First-principles data

1. rhombohedral CdS (cadmium(II) sulfide) (No. 160): LDA calculated energy gap 0.8 eV; vs expt.: CdS (hexagonal (greenockite)): band gap 2.42 eV (direct)
2. Li3Cu2O4 (C2/m): r²SCAN calculated energy gap 0.0 eV
3. orthorhombic ScPdP(010) surface (No. 62), 7.6 Å thick film: HISS calculated energy gap 0.8 eV
4. Ti2V6C4As3P (Cm): HSE06 calculated energy gap 0.0 eV
5. SrAu6Ge (R-3m), (10-10) surface, 9.9 Å film: HISS calculated energy gap 0.0 eV
6. tetragonal ZrCoPt2(100) surface (No. 139), 5.8 Å thick film: AM05 calculated energy gap 0.0 eV
7. cubic La6In2N(111) surface (No. 225), 17.5 Å thick film: LDA calculated energy gap 0.0 eV
8. orthorhombic CrIn2Se4 (No. 74): PBEsol calculated energy gap 0.0 eV
9. tetragonal YScRhPt(110) surface (No. 99), 11.7 Å thick film: EV93 calculated energy gap 0.0 eV
10. orthorhombic CsLiI2(001) surface (No. 71), 8.6 Å thick film: HSE06 calculated energy gap 4.5 eV
11. cubic Rh2ZnGe (No. 225): HSE12s calculated energy gap 0.0 eV
12. hexagonal Sr2Ag3In6 (No. 189): AM05 calculated energy gap 0.0 eV
13. CsHgBiF6 (P312): HSE12+SOC calculated energy gap 5.2 eV
14. orthorhombic Rb2MgClBr3 (No. 71): HSE12+SOC calculated energy gap 5.5 eV
15. Ag8Ga (I4/mmm), (110) surface, 12.1 Å film: r²SCAN calculated energy gap 0.0 eV
16. monoclinic La2YGa3N6 (No. 5): RS-DDH calculated energy gap 3.7 eV
17. orthorhombic Mg4As2N (No. 69): r²SCAN calculated energy gap 0.0 eV
18. tetragonal HfTaGe(001) surface (No. 129), 14.8 Å thick film: PBEsol calculated energy gap 0.0 eV
19. monoclinic RbK2Tl3I6 (No. 12): HSE06 calculated energy gap 3.8 eV
20. orthorhombic Ca2Al7Ga (No. 21): PBEsol calculated energy gap 0.0 eV
21. cubic ScRhCuAl(110) surface (No. 216), 8.7 Å thick film: HSE06 calculated energy gap 0.0 eV
22. trigonal Hf6In2N(0001) surface (No. 164), 10.2 Å thick film: HISS calculated energy gap 0.0 eV
23. cubic V12AsP3 (No. 202): PBEsol calculated energy gap 0.0 eV
24. tetragonal WVO4(110) surface (No. 109), 7.1 Å thick film: HSE06 calculated energy gap 0.0 eV